First-principles data

[r2SCAN] C11b WSi2 with Ru substituted on W sites at the (114)[1-10] symmetric tilt grain boundary, solute on the W site 2.5 Å away from the interface plane, boundary area of 0.82 nm² per solute atom (remark: not checked against measurements): segregation energy from a substitutional site in bulk WSi2 (negative if bound) = -0.65 eV
[RPBE] Ti substituting for Si at the coincidence interface of tetragonal WSi2(110) with N-terminated TiN(111), one solute per 0.71 nm² of interface, lattice-matched at 4:9 surface cells with a 0.2° twist, mismatch strain of 1.2% and 0.4% taken up by TiN (remark: not checked against measurements; an idealized interface, with no sites tried inside the TiN; the solute relaxes over 1 Å off that site): segregation energy from a substitutional site in bulk WSi2 (negative if bound) (most stable site) = -2.38 eV